DFT results

Q: What does DFT (PBEsol) give for luzonite-type In0.25Ga0.75P?
A: The formation energy per atom is -0.3 eV atom⁻¹.

Q: What does RPBE give for RbO4I (space group F-43m, no. 216)?
A: The formation energy per atom is -0.3 eV atom⁻¹.